Simulation summary

zinc-blende SiC, N interstitial defect, 3C polytype, charge +2, spin 1/2, about C2v symmetry, nucleus: C with 4 Si at 1.84 to 1.90 Å, 3.66 Å from the atom with the most spin, mean of 4 alike / PBEsol on HSE06 geometries / ¹³C isotropic hyperfine parameter a_iso: 6.05 MHz / ¹³C anisotropic hyperfine parameter b (A∥ = a + 2b): 2.96 MHz / atomic spin population (Voronoi partitioning): 0.026 electrons